Calculated properties

[PBE] osbornite (TiN): density of states within about 0.2 eV of the Fermi level = 0.425 states/eV per atom, mean Fermi velocity = 7.003 10⁵ m/s
[PBEsol] AuAlAsBr in Cc, (010) surface, 22.8 Å film: surface energy = 0.32 J/m2
[PBE] Sn₂GeSeTe₂ in P3m1, (112̄0) face, 4.3 Å thick: mean distance to the nearest neighbour = 2.791 Å, distance between the film's outermost nuclei = 2.096 Å, shortest distance between two atoms = 2.582 Å
[SevenNet-l3i5+D3(BJ) (machine-learned potential)] W₂Mo₂S₃Se₅ in P3m1, neutral S vacancy (V_S) (site 3 of 3), supercell size: 36 atoms, reference: pure elements: formation energy = 3.20 eV
[PBE] SnSi₃O₈ in Pmmm: formation energy = -2.07 eV/atom
[PBE+D3(BJ)] LiBSe₂ in P3m1, (112̄0) face, 5.3 Å thick: ionization potential = 5.04 eV
[r2SCAN] GeC7 in P-43m: bulk modulus = 333 GPa
[optB88-vdW] CsCl-type LiHg in Pm-3m, Ag substituting for Hg, 1 in 16 (remark: doubtful): substitution energy = 0.25 eV
[PBE] CaSb₂, (010) film, t ≈ 9 Å, outermost Ca atoms replaced with Ba: mean distance to the nearest neighbour = 3.042 Å, height between the outermost atoms = 7.381 Å, distance from a replaced site to the nearest atom of the rest of the film = 3.456 Å
[r2SCAN] SrSnS₃ in Pnma, In at the Sn position (In_Sn), 1 out of 8 (remark: doubtful): net spin moment of the cell = 0.000 μB, largest spin moment on one atom = 0.000 μB
[LDA] Pb2ZrTiO6 in Amm2, (010) surface, 16.1 Å film: ionization potential = 5.68 eV
[PBE] ZrNbN2 in P-6m2, neutral Zr-on-Nb antisite, 36-atom cell: mean outward shift of the defect site's first shell of neighbours = 0.043 Å, largest shift of a host atom = 0.045 Å
[PBE] HfZrO₄ in P2₁/c: calculated band gap = 3.79 eV
[PBEsol] Ta₆GeSi in Pm3̄: volume = 16.5 Å³/atom
[PBE] Na3Cl2I in P-3m1: elastic Debye temperature = 226.4 K
[r2SCAN] GaScN2 in R3m, (11-20) surface, 9.9 Å film (remark: doubtful: it includes the strain energy of another functional's geometry): surface energy = 1.48 J/m2
[AM05] Ti₂HfCN₂ in P3̄m1, neutral Hf vacancy (V_Hf), supercell size: 24 atoms, reference: pure elements (remark: doubtful: it includes the strain energy of another functional's geometry): formation energy = 3.88 eV
[PW91] Ca₂CuO₂Br₂, sheet (remark: doubtful): density of states within about 0.4 eV of the Fermi level = 0.115 states/eV per atom
[PBE] AgCrS₂ in R3m, (112̄0) face, 7.1 Å thick: surface energy = 0.59 J/m2
[PBEsol] Cr₂AsSb in Pmn2₁: magnetic moment = 1.20 μB/atom
[PBEsol] LaBi₂FeO₆ in R3, neutral Fe on the Bi site (Fe_Bi) (site 1 of 2), supercell size: 30 atoms, reference: pure elements (remark: doubtful): formation energy = 1.34 eV
[HSE06@PBE] InGa₂AlS₆ in Cm: calculated smallest direct gap = 2.064 eV
[r2SCAN+rVV10] pyrochlore Y₂Mn₂O₇: largest spin moment on one atom = 2.571 μB
[PBEsol] cotunnite-type CaF₂, (0 1 0) face, 7.1 Å thick: electron affinity = 1.20 eV